Computed values

Calculations on the reaction Mo(CO)6 → Mo(CO)5* + CO on a-SiO₂ in the dried state (surface concentration of free OH: 1.4/nm²) with Si sites that are strained and exposed (1.45 nm² cell, gas at 10 Pa) with transition-state theory on r²SCAN+rVV10 (remark: this method missed its lab check on sticking probabilities; one patch of a glass that a learned potential made; the slab has a lower form) yield a Arrhenius activation energy of the reaction from the adsorbed state (250 °C) of 1.30 eV, a log10 of the prefactor of the reaction from the adsorbed state in s⁻¹ (250 °C) of 13.4, a log10 of the rate constant of the reaction from the adsorbed state in s⁻¹ (250 °C) of 0.8, a log10 of the reverse rate constant in s⁻¹ (250 °C) of 8.4 and a log10 of the reaction probability per collision (250 °C) of -11.0.